DFT results

When the unimolecular decomposition WF<sub>4</sub>Cl⁻ → Cl + WF<sub>4</sub>⁻ in vacuum is calculated with ωB97M-V//ωB97X-D3(BJ) (remark: not checked against measurements), the dissociation energy D_0 is 3.82 eV.
We ran HSE06 on V_O near the a-SiO<sub>2</sub>/a-InGaZnO<sub>4</sub> interface (0.1 Å deep in the a-SiO<sub>2</sub> layer measured from interface 2, bonded to 2 In and 1 Si) (remark: one site in one model) and found that its net spin magnetic moment in charge state 0 is 0.00 μB and its minimum Si-In distance across the vacancy (q = 0) is 2.78 Å.
When Cl incorporated on the P sublattice (Cl<sub>P</sub>) in zincblende AlP (defects of charge +2, ignoring scattering from mobile carriers) is calculated with PBEsol (partly with r²SCAN force constants) + T-matrix and Boltzmann transport (remark: the same calculation in r2SCAN missed its lab check on dopants that give free carriers; the defect's scattering is probably a little low), the concentration of defects at which the phonon thermal conductivity at room temperature falls by 10% is 5.5e+18 cm^-3 and the concentration of defects at which the phonon thermal conductivity at room temperature falls by 50% is 1.2e+20 cm^-3.
We ran HSE06 (relaxed in HSE06) on interstitial O in amorphous In-Zn oxide (In:Zn = 1:1) (at a site where it rests at charge 0 as a peroxide ion, with O bonded to Zn at 2.16 Å, In at 2.18 Å, In at 2.30 Å, and O bonded to Zn at 2.16 Å, In at 2.16 Å, In at 2.39 Å, Fermi level at the conduction band minimum, against ½O2) (remark: a learned potential made the glass; not checked against measurements, and a related check on crystals missed; one site in one model) and found that its formation energy in charge state 0 is 0.94 eV and its formation energy in charge state -2 is -0.51 eV.
We ran r²SCAN with HSE06 band edges on Ge incorporated on the Te sublattice (Ge<sub>Te</sub>) in paratellurite (TeO<sub>2</sub>) (atoms exchanged with reservoirs of the pure elements) (remark: not checked against measurements) and found that its ΔH<sub>f</sub> (E<sub>F</sub> = E<sub>VBM</sub> + E<sub>g</sub>/2) is -0.66 eV and its preferred defect charge q with the electron chemical potential at mid-gap is 0.00 e.
We ran PBE0-D3(BJ)//ωB97X-D3(BJ) on gaseous BCl2 (name: boron dichloride) and found that its adiabatic ionisation energy is 7.44 eV.
When aluminum-doped Hf<sub>0.5</sub>Zr<sub>0.5</sub>O<sub>2</sub> in the polar Pca2_1 phase, Al on 6.25% of cation sites with compensating V_O on 1.56% of O sites (biaxially strained (-2%) (001) film, single Hf<sub>15</sub>Zr<sub>15</sub>Al<sub>2</sub>O<sub>63</sub> SQS, coherent polarization reversal through the tetragonal structure) is calculated with r²SCAN+rVV10 (remark: this method missed its lab check; real films switch at far lower fields), the intrinsic coercive field for forward switching, from the steepest slope of the energy path is 10.1 MV/cm and the intrinsic coercive field for backward switching, from the steepest slope of the energy path is 6.3 MV/cm.
When a C atom (bonded to 3 H and C; one of 4 alike) of intact adsorbed SiH3(NiPr2) on dried amorphous SiO2, with strained, exposed Si and 1.4 free OH per nm² (coverage 0.69 per nm²) is calculated with PBEsol ΔSCF on r²SCAN+rVV10 geometries (remark: not checked against measurements; one small patch, and a learned potential made the glass; the surface is metastable, as it has a lower form; at best metastable, as a reacted form is lower), the chemical shift ΔE<sub>b</sub> of the carbon 1s binding energy relative to carbon bonded to 3 hydrogen atoms and to carbon in SiH<sub>3</sub>(NiPr<sub>2</sub>) vapour is 0.13 eV.
When GaS (3 ML, AbbA BccB CaaC stacking) (anion positions in capital letters, lowest atomic plane first) is calculated with rev-vdW-DF2 (remark: not checked against measurements), the unit-cell parameter frozen at the single-layer value is 3.600 Å, the interlayer adhesion energy per interface is 15.86 meV/Å², the electrostatic potential offset between vacuum plateaus (top minus bottom) is -32.5 mV and the 2D polarization P<sub>z</sub> (+z upward, normal to the layers) is -0.288 pC/m.
When the reaction Si-O + HF → Si-F + H-O of one molecule with one Si-O bond in borophosphosilicate glass with three B and two P to 14 Si (modelled as Si28B6P4O75) (at one 1.61 Å bond picked for a low product, with the attacked Si bonded to 4 O, and the leaving O to 1 B and 1 Si at an angle of 130° to the bond) is calculated with rev-vdW-DF2 on r²SCAN+rVV10 geometries (remark: barely checked against measurements; the glass is a bond-switching model; probably about 0.2 eV too low, to judge by coupled cluster on molecules), the ΔE‡ (relative to the separated gas molecule and glass) is 1.13 eV and the E<sub>TS</sub> − E(lowest state of the molecule beside the bond) is 1.31 eV.
We ran r²SCAN on an O atom (bonded to 1 In and 2 Zn; 3.22 Å from the defect) at an O vacancy holding one H (charge +1; as H on metal; the missing O was bonded to 1 In, 2 Ga and 1 Zn; nearest metals Ga at 1.7 Å, In at 2.5 Å, Ga at 2.6 Å, Zn at 2.7 Å and Ga at 3.4 Å) in low-density amorphous structure of InGaZnO<sub>4</sub> at 5.53 grams per cubic centimetre (remark: not checked against measurements; a learned potential made the glass; without the cell's charged background, about 0.2 eV higher per unit of positive charge; with the core hole its sign may differ) and found that its ΔE<sub>B</sub>(O 1s, initial state) with respect to the pristine-film O average is -0.29 eV and its initial-state chemical shift of the O 1s XPS binding energy from the same atom's defect-free value is 0.11 eV.
When an F atom (bonded to Hf) of intact adsorbed HfF4 on bare W(110) (coverage 0.88 per nm²) is calculated with RPBE ΔSCF on r²SCAN+rVV10 geometries (remark: not checked against measurements), the ΔE<sub>B</sub>(F 1s) relative to Hf-bonded F in HfF<sub>4</sub> gas with the surface's pre-adsorption work function added is -3.17 eV.
When a surface Ti atom (bonded to 5 N, and to Cl of the adsorbate; 0.1 Å below the adsorbate-free surface's top heavy atom) beside intact adsorbed AlMe2Cl on clean (100)-oriented TiN surface (adsorbed at an areal density of 0.86/nm²) is calculated with RPBE ΔSCF on r²SCAN+rVV10 geometries (remark: its lab check passed, but had no case like this), the Ti 2p3/2 binding energy shift relative to the substrate peak is 0.06 eV.
When the reaction N (adatom) + Si (top layer) → N (top layer) + Si (adatom) (an adatom's exchange into the top layer) on clean Si(001)-(2×1) surface, ε<sub>xx</sub> = ε<sub>yy</sub> = +1.5% (cell cross-section 2.44 nm² parallel to the surface) is calculated with HSE06-D3(BJ)//r²SCAN+rVV10 (remark: not checked against measurements; its electronic state is in doubt), the reaction energy ΔE is 0.58 eV.
We ran RPBE//rev-vdW-DF2 on the reaction NH* + O* → OH* + N* on Al-terminated γ-TiAl(110) and found that its activation barrier from reactants adsorbed at infinite separation is 1.18 eV.
We ran RPBE + dilute-defect thermodynamics with r²SCAN vibrations on Au vacancy in AuAl2 [Fm-3m] (remark: the same calculation in r2SCAN missed its lab check on diffusion in compounds) and found that its log₁₀ of the thermal-equilibrium defect concentration per lattice site at 400 °C at exact stoichiometry is -11.5, its log10 c<sub>eq</sub> (per lattice site) at 400 °C, Al-rich by 0.2 at.% is -7.8 and its log10 c<sub>eq</sub> (per lattice site) at 400 °C, Au-rich by 0.2 at.% is -15.2.
When the band of the Si-Cl stretch of Cl bonded to Si (mixed with the motion of the slab's own bonds; one mode per cell) at the reacting site before the step Cl* + H* → HCl(g) (with one atom from each of two neighbouring top atoms that aren't dimerised (SiH-Cl and GeH-H); each site atom also has an outer H) on otherwise H-covered Si(001)-2×1 (2.4 nm² cell) is calculated with rev-vdW-DF2 (remark: not checked against measurements), the integrated IR absorption intensity per cell, polarised along the surface normal is 22 km/mol.
When a vacancy of O next to a vacancy of O in HfO2 [Pca21] (in its lowest form at each charge) is calculated with HSE06 (remark: the pair may not be bound; the supercell may bias an open shell's anisotropy; a doubtful electronic state; a charge isn't stable at this strain; not checked against measurements), the Fermi level above E<sub>V</sub> at which the stable charge state changes between +2 and +1, with -2% biaxial strain in the (001) plane is 3.648 eV.
We ran HSE06 ΔSCF on r²SCAN+rVV10 geometries on an F atom (bonded to Mo; F-Mo 1.85 Å) of intact adsorbed MoF6 on clean α-Al<sub>2</sub>O<sub>3</sub>(0001) (adsorbed at an areal density of 0.73/nm²) (remark: its lab check passed, but had no case like this; partly dissociated, with a bond stretched by over 18%; at best metastable, as a reacted form is lower; a bond of the surface opens; less sure, as electrons probably drifted into a level that the hole pulls down; a charge-transfer final state, so the main line may lie higher) and found that its F 1s XPS binding energy referred to the vacuum level of the surface before adsorption and calibrated to a single measured peak is 690.00 eV.
We ran LAK on r²SCAN geometries on a Zn atom (bonded to 4 O at 1.93 to 2.00 Å) in a-In–Ga–Zn–O with cation ratio In:Ga:Zn = 4:2:3 (defect-free, melt-quenched sample 2) (remark: such values missed their lab check; a learned potential made the glass) and found that its ⁶⁷Zn quadrupolar coupling constant C_Q is 16.4 MHz.
When the transition state of the gas-phase protolysis NbF5 + H2O2 → Nb(OOH)F4 + HF (singlet path) is calculated with ωB97X-D3(BJ), the Nb···F separation in the bond undergoing cleavage is 2.20 Å, the bond order (Mayer) of the Nb–F bond undergoing cleavage is 0.41, the H···O separation in the bond undergoing cleavage is 1.31 Å, the bond order (Mayer) of the H–O bond undergoing cleavage is 0.35, the r_Nb–O (forming bond) is 2.09 Å and the BO_Mayer(Nb–O) of the forming bond is 0.66.
When the gas-phase ligand exchange BCl3 + Zn(C2H5)2 → BCl2CH2CH3 + Zn(C2H5)Cl is calculated with ωB97X-D3(BJ), the first reactant's reacting B–Cl bond length is 1.74 Å, the first-reactant Mayer bond order for the B–Cl bond that undergoes reaction is 1.33, the B Hirshfeld charge (first reactant) is 0.16 e, the length of the reacting Zn–C bond in the second reactant is 1.96 Å, the Zn–C Mayer bond order in the second reactant (reacting bond) is 0.97 and the Hirshfeld charge of the zinc atom in the second reactant is 0.48 e.
We ran optB88-vdW//rev-vdW-DF2 on SiClN(CH3)2 adsorbed on Co/Si-terminated CoSi(100) (remark: the same calculation in rev-vdW-DF2 missed its lab check) and found that its formation energy w.r.t. CH<sub>4</sub>(g), NH<sub>3</sub>(g), SiH<sub>4</sub>(g), HCl(g) and H<sub>2</sub>(g) is -0.84 eV.
We ran r²SCAN-D4/SMD//B3LYP-D4 on the cleavage of the Ge–Si bond by aqueous HF<sub>2</sub>⁻ in the GeHF<sub>2</sub>-SiH<sub>3</sub> cluster model of SiGe (3 added explicit waters, c(etchant) = 1 mol/L, along the associative path) (remark: this method missed its lab check; no saddle was found, so a constrained structure stands in for it) and found that its G(TS1) − G(separated reactants) for Ge–F bond formation with H transfer at 25 °C is 28.2 kJ/mol.